Computed values

[the study of a defect (r²SCAN, against HSE06's band edges, with one trapped carrier's self-interaction removed)] K8Zn11GeS16 (space group C2), Li on Zn's site: dopant's formation energy in mid-gap = -0.19 eV